Simulation summary

## calcium nickel aluminum germanide (Ca₂Ni₄AlGe₃) in #115
r2SCAN results
reflectance (450 nm): 48 %
reflectance (550 nm): 57 %
reflectance (633 nm): 58 %
reflectance (650 nm): 59 %

## La-Pt-Cu-Zn compound La₂Pt₃CuZn₄ in #115
r2SCAN results
reflectance (450 nm): 46 %
reflectance (550 nm): 52 %
reflectance (633 nm): 64 %
reflectance (650 nm): 65 %

## Ca-Pd compound CaPd in #63
r2SCAN results
reflectance (450 nm): 45 %
reflectance (550 nm): 50 %
reflectance (633 nm): 58 %
reflectance (650 nm): 60 %

## lanthanum iron gold carbide (La₂FeAuC) in #123
r2SCAN results
reflectance (450 nm): 48 %
reflectance (550 nm): 49 %
reflectance (633 nm): 51 %
reflectance (650 nm): 52 %

## Zr-Ti-Ga compound Zr₂TiGa in #123
r2SCAN results
reflectance (450 nm): 50 %
reflectance (550 nm): 55 %
reflectance (633 nm): 59 %
reflectance (650 nm): 58 %

## Zr-Au-Zn compound Zr₂AuZn₆ in #164
r2SCAN results
reflectance (450 nm): 50 %
reflectance (550 nm): 52 %
reflectance (633 nm): 56 %
reflectance (650 nm): 56 %

## Mg-Rh-Pd compound Mg₃Rh₂Pd in #65
r2SCAN results
reflectance (450 nm): 55 %
reflectance (550 nm): 60 %
reflectance (633 nm): 61 %
reflectance (650 nm): 60 %

## AuSn in Fm-3m
r2SCAN results
reflectance (450 nm): 86 %
reflectance (550 nm): 85 %
reflectance (633 nm): 78 %
reflectance (650 nm): 77 %

## Y-Zr-Mo compound YZrMo₄ in #216
r2SCAN results
reflectance (450 nm): 64 %
reflectance (550 nm): 69 %
reflectance (633 nm): 65 %
reflectance (650 nm): 65 %

## V-W-Mo compound V₃WMo₄ in #123
r2SCAN results
reflectance (450 nm): 56 %
reflectance (550 nm): 58 %
reflectance (633 nm): 59 %
reflectance (650 nm): 60 %

## Y-Ir-Pd compound Y₄IrPd₃ in #123
r2SCAN results
reflectance (450 nm): 35 %
reflectance (550 nm): 47 %
reflectance (633 nm): 57 %
reflectance (650 nm): 59 %

## Ba2Au3InAl4 in P-4m2
r2SCAN results
reflectance (450 nm): 48 %
reflectance (550 nm): 59 %
reflectance (633 nm): 61 %
reflectance (650 nm): 62 %

## Ca-Pd-Ga compound Ca₂PdGa₃ in #69
r2SCAN results
reflectance (450 nm): 53 %
reflectance (550 nm): 55 %
reflectance (633 nm): 52 %
reflectance (650 nm): 55 %

## Ni-Pd-Zn compound Ni₂Pd₂Zn₃ in #166
r2SCAN results
reflectance (450 nm): 50 %
reflectance (550 nm): 54 %
reflectance (633 nm): 62 %
reflectance (650 nm): 62 %

## Ba-Pt-Bi compound BaPt₄Bi₁₂ in #204
r2SCAN+rVV10 results
reflectance (450 nm): 57 %
reflectance (550 nm): 62 %
reflectance (633 nm): 62 %
reflectance (650 nm): 62 %

## titanium tantalum carbide (Ti₃Ta₂C₄) in #12
r2SCAN results
reflectance (450 nm): 46 %
reflectance (550 nm): 51 %
reflectance (633 nm): 50 %
reflectance (650 nm): 50 %

## magnesium copper silicide (Mg₂CuSi) in #38
r2SCAN results
reflectance (450 nm): 67 %
reflectance (550 nm): 64 %
reflectance (633 nm): 59 %
reflectance (650 nm): 58 %

## BaInSi in Imma
r2SCAN results
reflectance (450 nm): 41 %
reflectance (550 nm): 40 %
reflectance (633 nm): 42 %
reflectance (650 nm): 42 %

## Al₃CuIr₂ZrHf₂ in #38
r2SCAN results
reflectance (450 nm): 53 %
reflectance (550 nm): 54 %
reflectance (633 nm): 57 %
reflectance (650 nm): 59 %

## Sc-Mg-Pd compound ScMg₈Pd₆ in #148
r2SCAN results
reflectance (450 nm): 53 %
reflectance (550 nm): 64 %
reflectance (633 nm): 73 %
reflectance (650 nm): 73 %

## yttrium rhodium indium silicide (Y₂Rh₅InSi₂) in #127
r2SCAN results
reflectance (450 nm): 42 %
reflectance (550 nm): 52 %
reflectance (633 nm): 55 %
reflectance (650 nm): 56 %

## Mn-Pt-Cu-Zn compound MnPtCuZn in #216
r2SCAN results
reflectance (450 nm): 58 %
reflectance (550 nm): 57 %
reflectance (633 nm): 57 %
reflectance (650 nm): 57 %

## ordered AgIn₀.₅Al₀.₅ in #12
r2SCAN results
reflectance (450 nm): 77 %
reflectance (550 nm): 76 %
reflectance (633 nm): 76 %
reflectance (650 nm): 75 %

## Hf-Rh-Sn compound HfRhSn in #190
r2SCAN results
reflectance (450 nm): 50 %
reflectance (550 nm): 51 %
reflectance (633 nm): 51 %
reflectance (650 nm): 51 %